Calculations on the band of the bend of OH bonded to Si (mixed with the rock of CH3 bonded to N; one mode per cell) at the reacting site after the step O-H* + Hf(NEtMe)4 → O-Hf(NEtMe)3* + HNEtMe on Si(100)-(2×1), with one OH and one H on each dimer, and every OH on the same side of the row (1.2 nm² cell) with DFT-PBEsol (remark: not checked against measurements; the product may have lower forms; rough, from few k-points) yield an infrared intensity per cell, sum of the two in-plane polarizations of 12 km/mol.
With DFT-PBEsol, we obtain for the band of the antisymmetric deformation of SiH3 bonded to O (2 modes per cell) at the reacting site after the step Hf-O-H* + SiH3(NiPr2) → Hf-O-SiH3* + HNiPr2 (earlier: HfCl4 binds at O-H and loses Cl as HCl, then H2O replaces the grafted group's Cl with OH, releasing HCl (three times)) on (101) surface of α-cristobalite SiO2 with 4.9 Q³ silanols/nm² (A_cell = 1.6 nm²) (remark: not checked against measurements; the product may have lower forms) an IR intensity per cell with the field normal to the surface of 8.7 km/mol.
With DFT-PBEsol, we obtain for the band of the bend of CH bonded to two C and Hf (mixed with the C-C stretch of CH bonded to two C and Hf; the 2nd highest in wavenumber of 5 such; 2 modes per cell) at the reacting site after the step N-H* + HfCp(NMe2)3 → N-Hf(C5H5)(NMe2)2* + HNMe2 on (0001) surface of β-Si3N4 bearing 6.0 NH2 and 6.0 NH per square nanometer (A_cell = 1.5 nm²) (remark: not checked against measurements; the product may have lower forms; rough, from few k-points) an infrared intensity per cell, sum of the two in-plane polarizations of 6.3 km/mol.